Computed values

formula & system & functional & remark & calculated largest energy gap near the Fermi level [eV] \\
\hline
rhombohedral UCdO4 & Ag dopant on a Cd site (AgCd), substitution level 1/4 & RS-DDH & doubtful & 1.826 \\